## SnAl₂Mg₃O₈ in Cm
r²SCAN results
Mg-site bond distance averaged over the first neighbor shell: 2.034 Å

## Mg₈YCs in C2/m
GGA-PBE results
Mg-site bond distance averaged over the first neighbor shell: 3.217 Å

## MgZn2SeTe2 in Cm
r²SCAN results
Mg-site bond distance averaged over the first neighbor shell: 3.213 Å